First-principles data

Task: estimate the HSE06 result for B on Al's site next to Y on Al's site in wurtzite AlN (P63mc) (charge -1, spin 1/2, about Cs symmetry, nucleus: N with 1 B at 1.59 Å and 3 Al at 1.91 to 1.92 Å, 1.59 Å from the atom with the most spin, mean of 2 alike).
Answer: ¹⁴N A-tensor eigenvalue of smallest magnitude 12.0 MHz, ¹⁴N A-tensor eigenvalue of intermediate magnitude 12.2 MHz, largest-magnitude principal value of the ¹⁴N hyperfine tensor 17.8 MHz and core spin-polarisation contribution to the ¹⁴N Fermi contact term -0.86 MHz